We ran WC on the (010) surface of PdIn2 [I4/mmm] (9.1 Å film) (remark: doubtful: it includes the strain energy of another functional's geometry) and found that its surface energy σ is 0.81 J/m².
When the (001) surface plane of tetragonal WSi2 [No. 139] (15.6 Å thick layer) is calculated with DFT (PBE) (remark: doubtful: it includes the strain energy of another functional's geometry), the surface energy σ is 2.52 J/m².
When the (10-10) surface plane of wurtzite InN (12.4 Å thick layer) is calculated with MACE-MPA-0 (machine-learned potential), the surface energy σ is 1.25 J/m².
We ran DFT (PBE) on the (0001) surface plane of hcp Ag (14.4 Å thick layer) and found that its surface energy σ is 0.72 J/m². When Ag (Fm-3m) is measured, the mean surface energy is 1.1 J/m² (at the melting point).
When the (100) surface of W2MoSi6 [C2/m] (5.9 Å film) is calculated with DFT (PBEsol) (remark: doubtful: it includes the strain energy of another functional's geometry), the surface energy σ is 2.74 J/m².
We ran DFT (PBEsol) on the (11-20) surface plane of TaSi3C2Ge2 [No. 156] (6.7 Å thick layer) and found that its surface energy σ is 0.87 J/m².
We ran vdW-DF2 on the (11-20) surface plane of gray As [No. 166] (9.5 Å thick layer) (remark: doubtful: it includes the strain energy of another functional's geometry) and found that its surface energy σ is 0.57 J/m².
When the (0001) surface plane of hcp Gd (8.7 Å thick layer) is calculated with MACE-MPA-0 (machine-learned potential), the surface energy σ is 0.80 J/m².
We ran PET-OMat-S (machine-learned potential) on the (11-20) surface plane of MgGeN2 [No. 156] (8.1 Å thick layer) and found that its surface energy σ is 1.10 J/m².
We ran DFT-LDA on the (001) surface plane of pyrite-type SnO2 [No. 205] (10.2 Å thick layer) (remark: doubtful: it includes the strain energy of another functional's geometry) and found that its surface energy σ is 1.92 J/m².
When the (11-20) surface plane of WSiC2 [No. 156] (4.6 Å thick layer) is calculated with DFT (PBE) (remark: doubtful: it includes the strain energy of another functional's geometry), the surface energy σ is 2.02 J/m².
When the (11-20) surface plane of AlAuTe2 [No. 156] (4.4 Å thick layer) is calculated with DFT (PBEsol), the surface energy σ is 0.08 J/m².
When the (100) surface plane of CrWSi4 [No. 12] (11.5 Å thick layer) is calculated with r2SCAN meta-GGA (remark: doubtful), the surface energy σ is 2.50 J/m².
We ran DFT (PBEsol) on the (100) surface plane of ZrHfC2 [No. 129] (4.9 Å thick layer) and found that its surface energy σ is 3.80 J/m².
We ran PET-MAD-S 1.6+D3(BJ) (machine-learned potential) on the (001) surface plane of Ruddlesden-Popper TiSr2O4 [No. 139] (12.5 Å thick layer) and found that its surface energy σ is 0.94 J/m².
We ran DFT (PBE) on the (111) surface plane of L12 FePd3 (11.2 Å thick layer) and found that its surface energy σ is 1.42 J/m².